First-principles data

Q: What does r²SCAN give for a substitutional indium impurity at the tungsten site in tungsten mononitride (space group Pm-3m)?
A: The Bader charge of In is 1.33 e, the magnetic moment of In is 0 μB, the relaxation volume is 4.5 Å³ and the shortest In-N distance is 2.16 Å.

Q: What does r²SCAN+rVV10 give for the reaction Ga-O + HCl → Ga-Cl + H-O of one molecule with one Ga-O bond in InGaZnO4 in the amorphous state (for one 1.87 Å Ga–O bond chosen for a low-energy transition state, attacked Ga bonded to 5 O, leaving O bonded to 2 Ga and 1 Zn at 115° and 123° to that bond) (remark: this method missed its lab check on reaction energies; a learned potential made the glass; other bonds change too; the search is unsure in glasses with a metal; the molecule falls apart with no barrier; the attacked bond doesn't fully break; includes a lasting rearrangement of the glass)?
A: The free energy of reaction (each gas at 1 bar, 25 °C) is 0.04 eV, the free energy of reaction (each gas at 1 bar, 400 °C) is 0.64 eV and the free energy of reaction (each gas at 1 bar, 900 °C) is 1.43 eV.

Q: What does HSE06 on r²SCAN+rVV10 geometries give for monoclinic (P21/c) Hf0.5Zr0.5O2 with Sr on 3.12% of the cation sites and compensating vacancies on 1.56% of the O sites (clamped to the polar phase's (001) plane at -3% biaxial strain, in its own lowest orientation, one quasi-random Zr16Hf15SrO63 cell) (remark: not checked against measurements)?
A: The energy relative to the polar Pca21 film is -37.4 meV per formula unit.

Task: estimate the harmonic transition-state theory on RPBE//rev-vdW-DF2 result for SiH3N(CH3)2* dissociating to N(CH3)2* + SiH3* on Ni/Si-terminated NiSi(111) carrying 0.6 preadsorbed iPr-dad per square nanometre (1.54 nm² cell, iPr-dad: 1,4-diisopropyl-1,4-diazabutadiene) (remark: an adsorbed state may be short-lived; may be too fast, as any rise to the separated fragments isn't counted).
Answer: log10 of the forward rate constant in s⁻¹ (200 °C) 13.0, log10 of the forward rate constant in s⁻¹ (300 °C) 13.0 and log10 of the forward rate constant in s⁻¹ (400 °C) 13.0

Task: estimate the optB86b-vdW on r²SCAN geometries result for vacancy-assisted magnesium migration in palladium silicide (space group P-62m) (occupying the Pd lattice site, associated with a missing Pd atom) (remark: not checked against measurements).
Answer: solute-vacancy binding energy (positive if they attract) 0.12 eV

Q: What does DD-PBE0 + transition-state theory with r²SCAN prefactors give for Cl on O's site in amorphous In-Ga oxide (In:Ga = 3:1) (mean over sites) (remark: a learned potential made the glass; not checked against measurements; a lower hop is often missed; one hop doesn't show how mobile it is)?
A: The log10 of the lowest-barrier hop's rate per second (charge +1, Cl moves to another place, at 100 °C) is -4.7, the log10 of the lowest-barrier hop's rate per second (charge +1, Cl moves to another place, at 250 °C) is 0.3 and the log10 of the lowest-barrier hop's rate per second (charge +1, Cl moves to another place, at 400 °C) is 3.1.

Task: estimate the ωB97M-V/C-PCM//B3LYP-D4 result for Ge-H bond oxidation by aqueous HO2⁻ (SiGe cluster model Ge(SiH3)2(OH)-H) (oxidation in a single elementary step, 1 molar etchant, 3 more waters included explicitly) (remark: this method missed its lab check).
Answer: Gibbs energy of the reactant complex relative to the separated reactants (25 °C) 20.8 kJ/mol and Gibbs energy of the product complex relative to the separated reactants (25 °C) -358.5 kJ/mol

Task: estimate the G0W0@r²SCAN + r²SCAN relaxation energies result for Nb on In's site in InAlP2 (space group P-4m2) (remark: less sure for a partly filled d or f shell; a charge may not be stable; not converged with the cell's size; not checked against measurements).
Answer: transition level above valence band (+2/+1) 0.41 eV

Q: What does r²SCAN on r²SCAN+rVV10 geometries give for an O atom (in CH3O; bonded to C, and to Si of the surface) of reacted MeOH (split into CH3O (on Si) and H (on C)) on bare (11-20) face of 4H-SiC (θ = 0.93 nm⁻²) (remark: other products may be lower)?
A: The Bader charge of O (ground state) is -1.40 e, the Bader charge of O (with the core hole, counting its charge) is -0.80 e and the adsorbate's gain of Bader electrons with the core hole (which overstates the charge transfer) is 0.20.

Q: What does PBEsol ΔSCF on r²SCAN+rVV10 geometries give for a Si atom (in SiH2; bonded to 2 H, and to 2 O of the surface) of the adsorbed product of the step SiH3* → SiH2* + H* (earlier: SiH3(NiPr2) dissociates at its bond to NiPr2) on clean (10-10) surface of wurtzite ZnO (θ = 0.75 nm⁻²) (remark: not checked against measurements; the product may have lower forms)?
A: The core-level Si 2p3/2 binding-energy shift (relative to Si bonded to 3 H and N in gaseous SiH3(NiPr2)) is 0.00 eV.

Q: What does r²SCAN+rVV10 give for the reaction OH(surface) + HBr(g) → Br(surface) + H2O(g) on hydroxylated bixbyite Y2O3(111) surface bearing 3.1 bridging OH/nm², after 1.0 OH/nm² were substituted by Br (surface area of 1.94 nm² per cell) (remark: not checked against measurements)?
A: The mean reaction energy (from zero up to this coverage) is -1.22 eV and the mean reaction energy (from 0.5 per nm² up to this coverage) is -1.20 eV.

Task: estimate the RPBE//r²SCAN+rVV10 result for the reaction ZrI* + F* + HI(g) → ZrI2* + HF(g) at a top Zr atom (originally bonded to 6 F) on amorphous ZrF4 (1.39 nm² cell) (remark: not checked against measurements; one site of one small amorphous model).
Answer: reaction energy of the ligand's uptake 1.13 eV

Q: What does PBEsol on HSE06 geometries give for an oxygen–silicon defect pair (O_N–Si_B) in h-boron nitride (at the measured lattice, charge +1, spin 1/2, about Cs symmetry, nucleus: N with 3 B at 1.45 to 1.46 Å, 2.91 Å from the atom with the most spin)?
A: The isotropic ¹⁴N hyperfine coupling a is 15.3 MHz, the axial ¹⁴N hyperfine coupling b (A∥ = a + 2b) is 4.91 MHz, the quadrupole coupling eQVzz/h of ¹⁴N is 0.37 MHz and the net spin on the atom (in its Voronoi cell) is 0.102 electrons.

Q: What does HSE give for an aluminum–lutetium defect pair (Al_Hf–Lu_Hf) in monoclinic hafnium dioxide (space group P21/c) (charge -1, spin 1/2, about C1 symmetry, nucleus: O with 3 Hf at 2.04 to 2.13 Å, 4.92 Å from the atom with the most spin) (remark: this charge is never the stable one; the sign means little, as η is near 1)?
A: The quadrupole coupling eQVzz/h of ¹⁷O is -0.67 MHz and the field-gradient asymmetry η is 0.97.

Task: estimate the r²SCAN+rVV10 result for Cl at the coincidence interface of Mo(110) with two sheets of graphene (one solute atom per 1.12 nm², matched at 16:22 surface cells, rotated by 6.2°, graphene strained by -0.1% and -2.6%) (remark: the same calculation in r2SCAN missed its lab check; an idealized interface, with no sites tried inside the graphene; a lower, rearranged form isn't counted).
Answer: Rice-Wang change in the work of separation per solute atom (negative if embrittling) (solute on the graphene fracture surface) 0.59 eV and change in the work of separation per area (solute on the graphene fracture surface) 0.08 J/m²

Q: What does r²SCAN give for tantalum diffusing interstitially in molybdenum mononitride (space group Pnma) (lattice constants b < c < a)?
A: The Bader charge of Ta (at the transition state) is 1.55 e, the magnetic moment of Ta (at the transition state) is 0 μB, the relaxation volume (at the transition state) is 24.5 Å³, the shortest Ta-N distance (at the transition state) is 1.95 Å and the shortest Ta-Mo distance (at the transition state) is 2.50 Å.